Calculated properties

calciotantite (CaTa4O11), free holes by HSE06 + SOC -> Seebeck coefficient at 900 K (doping 1e+18 per cm³) 775 μV/K, Seebeck coefficient at 900 K (doping 1e+19 per cm³) 577 μV/K, Seebeck coefficient at 900 K (doping 1e+20 per cm³) 381 μV/K, Seebeck coefficient at 900 K (doping 1e+21 per cm³) 200 μV/K
Sb2TeS5 (Cmcm), free holes by r2SCAN + SOC (remark: The undoped crystal's own electrons and holes change the coefficient by 10 μV/K or more up to 10¹⁹ per cm³ at 600 K and up to 10²⁰ at 900 K, and the second set's often at heavier doping and lower temperature too. Those values, of which some even have their sign reversed, hang on the gap, and on giving electrons and holes the same relaxation time. r2SCAN usually makes a gap too narrow. HSE06 gives these bands a gap of 0.65 eV) -> Seebeck coefficient at 900 K (doping 1e+18 per cm³) -211 μV/K, Seebeck coefficient at 900 K (doping 1e+19 per cm³) -134 μV/K, Seebeck coefficient at 900 K (doping 1e+20 per cm³) 250 μV/K, Seebeck coefficient at 900 K (doping 1e+21 per cm³) 132 μV/K